Simulation summary

O_i near the o-Hf₀.₅Zr₀.₅O₂(100)/a-SiO₂ interface (0.2 Å into the orthorhombic Hf0.5Zr0.5O2 from interface 1, bonded to 1 Hf + 2 Zr at charge +1, bonded to 1 Hf + 2 Zr at charge -2) was studied in HISS (remark: one site in one model; shallow levels aren't counted; the defect moves or rebonds away from this site), where its thermodynamically stable charge state at EF = E_VBM of orthorhombic Hf₀.₅Zr₀.₅O₂ equals 1 e and its thermodynamically stable charge state at EF = E_CBM of orthorhombic Hf₀.₅Zr₀.₅O₂ equals -2 e.